Computed values

[PBEsol ΔSCF on r2SCAN+rVV10 geometries] hydroxylated m-ZrO2(-111) at a bridging OH coverage of 4.5 nm⁻², surface O atom (bonded to H and Zr, and to Si of the adsorbate; 0.9 Å above the adsorbate-free surface's top heavy atom) beside intact adsorbed SiCl4, θ = 0.75 nm⁻² (remark: its lab check passed, but had no case like this; partly dissociated, with a bond stretched by over 18%; a bond of the surface opens): O 1s core ionization energy (relative to the vacuum level of the surface with no adsorbate, calibrated using one experimental peak) = 537.27 eV, O 1s chemical shift referenced to the substrate's own O 1s line = 2.44 eV
[PBEsol ΔSCF on r2SCAN+rVV10 geometries] α-cristobalite SiO2(101) slab with single (Q3) silanols at a coverage of 4.9 nm⁻², O atom (in C10H24N3O3W; bonded to 2 O) of the adsorbed product of the step O-W(NtBu)2(NMe2)* + O3 → O-W(NtBu)2(NMeCH2-OOOH)* (earlier: W(NtBu)2(NMe2)2 binds at O-H and loses NMe2 as HNMe2), θ = 0.61 nm⁻² (remark: its lab check passed, but had no case like this; the product may have lower forms; less sure, as electrons probably drifted into a level that the hole pulls down): O 1s core ionization energy (relative to the vacuum level of the surface with no adsorbate, calibrated using one experimental peak) = 540.86 eV, O 1s chemical shift referenced to the substrate's own O 1s line = 2.92 eV
[r2SCAN ΔSCF on r2SCAN+rVV10 geometries] pristine Rh(111), O atom (in C3NiO3; bonded to C; O-C 1.14 Å) of the adsorbed product of the step Ni(CO)4 → Ni(CO)3* + CO*, θ = 1.01 nm⁻² (remark: its lab check passed, but had no case like this; the product may have lower forms; a charge-transfer final state, so the main line may lie higher): O 1s core-level binding energy (CLBE, Fermi-level reference, aligned to one measured peak) = 532.58 eV
[r2SCAN ΔSCF on r2SCAN+rVV10 geometries] hydroxyl-covered monoclinic HfO2(-111) with OH densities of 2.3 nm⁻² (terminal) and 2.3 nm⁻² (bridging), surface O atom (bonded to H and Hf, and to W of the adsorbate; accepting an H bond from O, donating an H bond to O; 0.2 Å above the adsorbate-free surface's top heavy atom) beside reacted W(NtBu)2(NMe2)2 (turned into C12H31N4OW (with OH from the slab, on Hf and O)), θ = 0.57 nm⁻² (remark: its lab check passed, but had no case like this; other products may be lower): O 1s core ionization energy (relative to the vacuum level of the surface with no adsorbate, calibrated using one experimental peak) = 535.91 eV, O 1s chemical shift referenced to the substrate's own O 1s line = 0.71 eV, O 1s BE shift from the substrate line (initial-state part only) = 0.11 eV, final-state relaxation term in BE(O 1s) − BE(substrate O 1s) = 0.60 eV
[PBEsol ΔSCF on r2SCAN+rVV10 geometries] hydroxyl-covered hexagonal La2O3(0001) bearing 10.0 OH groups per square nanometer, surface O atom (bonded to H and 2 La, and to Al of the adsorbate; donating an H bond to O; 0.1 Å above the adsorbate-free surface's top heavy atom) beside the adsorbed product of the step O-AlMe2* + H2O → O-AlMe(OH)* + CH4 (earlier: AlMe3 monomer binds at O-H and loses Me as CH4), θ = 0.83 nm⁻² (remark: its lab check passed, but had no case like this; one of several forms of this termination; the surface is metastable, as it has a lower form; the product may have lower forms; a little less sure, as it converged slowly): O 1s core ionization energy (relative to the vacuum level of the surface with no adsorbate, calibrated using one experimental peak) = 535.25 eV
[PBEsol ΔSCF on r2SCAN+rVV10 geometries] pristine Al(111), O atom (in CH2O; bonded to C, and to 2 Al of the surface) of the adsorbed product of the step OMe* → H2C=O* + H* (earlier: OMe is adsorbed alone), θ = 0.91 nm⁻² (remark: its lab check passed, but had no case like this; the product may have lower forms): O 1s core-level binding energy (CLBE, Fermi-level reference, aligned to one measured peak) = 532.05 eV
[PBEsol ΔSCF on r2SCAN+rVV10 geometries] hydroxyl-covered (0001) face of alpha-Al2O3 bearing 15.3 bridged OH groups per square nanometre, surface O atom (bonded to 2 Al, and to Si of the adsorbate; accepting an H bond from O; 0.1 Å above the adsorbate-free surface's top heavy atom; one of 2 alike) beside the adsorbed product of the step O-H* + O-Si(OEt)3* → (O)2Si(OEt)2* + EtOH (earlier: Si(OEt)4 binds at O-H and loses OEt as EtOH), θ = 0.73 nm⁻² (remark: its lab check passed, but had no case like this; the product may have lower forms): O 1s core ionization energy (relative to the vacuum level of the surface with no adsorbate, calibrated using one experimental peak) = 535.32 eV, O 1s chemical shift referenced to the substrate's own O 1s line = 0.98 eV
[PBEsol ΔSCF on r2SCAN+rVV10 geometries] hydroxylated anatase TiO2(001), with 4.7 terminal OH per nm², O atom (in C11H19O2Ti; bonded to H and Ti, and to Ti of the surface) of the adsorbed product of the step O-Ti(C5Me5)(OMe)2* + H2O → O-Ti(C5Me5)(OH)(OMe)* + MeOH (earlier: Ti(C5Me5)(OMe)3 binds at O-H and loses OMe as MeOH), coverage 0.78 per nm² (remark: its lab check passed, but had no case like this; the real surface's full reconstruction is left out; the product may have lower forms): O 1s core ionization energy (relative to the vacuum level of the surface with no adsorbate, calibrated using one experimental peak) = 537.49 eV, O 1s chemical shift referenced to the substrate's own O 1s line = 1.81 eV
[HSE06 ΔSCF on r2SCAN+rVV10 geometries] hydroxylated wurtzite ZnO(0001), with 5.6 bridging OH per nm², O atom (in C2H5O; bonded to C, and to 3 Zn of the surface) of the adsorbed product of the step OH* + EtOH → OEt* + H2O, coverage 0.92 per nm² (remark: the slab has an unscreened polarization field; the slab's own field lowers the top's lines by roughly 0.2 eV against the substrate's; the product may have lower forms): O 1s core ionization energy (relative to the vacuum level of the surface with no adsorbate, calibrated using one experimental peak) = 534.21 eV, O 1s chemical shift referenced to the substrate's own O 1s line = 1.09 eV
[r2SCAN ΔSCF on r2SCAN+rVV10 geometries] pristine Pt(111), O atom (bonded to C, and to Pt of the surface; accepting an H bond from O) of intact adsorbed acetylacetone (enol), θ = 0.94 nm⁻² (remark: its lab check passed, but had no case like this): O 1s core-level binding energy (CLBE, Fermi-level reference, aligned to one measured peak) = 530.22 eV
[HSE06 ΔSCF on r2SCAN+rVV10 geometries] pristine (010) facet of β-phase Ga2O3, surface O atom (bonded to 2 Ga, and to Al of the adsorbate; level with the adsorbate-free surface's top heavy atom) beside reacted AlEt3 (split into C4H10Al (on Ga and O) and C2H5 (on Ga)), θ = 0.73 nm⁻² (remark: its lab check passed, but had no case like this; the surface is metastable, as it has a lower form; other products may be lower): O 1s core ionization energy (relative to the vacuum level of the surface with no adsorbate, calibrated using one experimental peak) = 536.76 eV, O 1s chemical shift referenced to the substrate's own O 1s line = 0.46 eV
[HSE06 ΔSCF] Si3N4 on polar GaN surfaces, added O atom (bonded to 1 H at 0.96 Å and 1 Si at 1.64 Å with an angle of 122°; 1.2 Å into the amorphous Si3N4 from the interface at the N face (000-1) of GaN) at a Si dangling bond (backed by three N) with added OH (charge 0; 1.4 Å into the amorphous Si3N4 from the interface at the N face (000-1) of GaN) in a stack (remark: atoms' shifts narrowly missed their lab check; one small model of the interface): O 1s BE referenced to the GaN VBM (calibrated to a single experimental peak) = 529.85 eV
[HSE06 ΔSCF on r2SCAN+rVV10 geometries] β-Si3N4 (0001) facet functionalized with OH at 6.0/nm² and NH at 6.0/nm², surface O atom (bonded to Si, and to Hf of the adsorbate; accepting an H bond from N; 0.1 Å above the adsorbate-free surface's top heavy atom) beside reacted Hf(NEtMe)4 (turned into C12H33HfN4 (with H from the slab, on O)), θ = 0.67 nm⁻² (remark: its lab check passed, but had no case like this; the surface is metastable, as it has a lower form; other products may be lower): O 1s core ionization energy (relative to the vacuum level of the surface with no adsorbate, calibrated using one experimental peak) = 536.05 eV